| crystal | symmetry | functional | states at the Fermi level [per eV per atom] |
|---|---|---|---|
| Y2Au8Ga | Immm | r²SCAN | 0.33 |
| orthorhombic CoRu3 | Pmmn | r²SCAN | 0.91 |